Computed values

When a 2D sheet of α-silver(II) fluoride (Pbca) (1L) is calculated with rev-vdW-DF2, the density of states within about 0.2 eV of the Fermi level is 0.869 states/eV per atom.
We ran GGA-PBE on the (10-10) GeMg5 surface (R32) (thickness t = 9.4 Å) and found that its density of states within about 0.2 eV of the Fermi level is 0.406 states/eV per atom.